At the ωB97M-V without VV10//ωB97X-D3(BJ) level, gaseous TaCl4(NHMe) (name: tetrachloro(methylamido)tantalum) shows a dipole moment of 3.21 D.